Calculations on Cr substituting for Zn in wurtzite zinc oxide (charge +1, 3 unpaired electrons, no free-carrier scattering, averaged over directions) with HSE06 (partly with r2SCAN force constants) + T-matrix and Boltzmann transport (remark: the same calculation in r2SCAN missed its lab check on dopants that give free carriers; the defect's scattering is probably a little low; leaves out scattering by the defect's spin or reorientation) yield a lattice thermal conductivity at 300 K for a defect concentration of 1 × 10¹⁷ cm⁻³ of 54.1 W/m-K, a phonon thermal conductivity at 300 K and a defect density of 1 × 10¹⁸ cm⁻³ of 53.8 W/m-K, a lattice thermal conductivity (LTC) with 1 × 10^19 defects/cm^3 at T = 300 K of 51.1 W/m-K, a lattice thermal conductivity at 300 K for a defect concentration of 1 × 10²⁰ cm⁻³ of 37.7 W/m-K and a phonon thermal conductivity at 300 K and a defect density of 1 × 10²¹ cm⁻³ of 15.8 W/m-K.
With rev-vdW-DF2, we obtain for a bilayer of α-In2Se3-type Ga2Te3 (fourfold side up) on α-In2Se3-type Ga2Te3 (fourfold side down) in AbBcA BcAaB stacking (sites lettered from the bottom, anions in capitals) (remark: not checked against measurements; rough, as the gap is nearly or fully closed; a layer's own planes slip at some shifts, so it may keep its form only by symmetry; sensitive to the choice of valence shells) an interlayer spacing d (between the facing atomic planes) of 2.994 Å.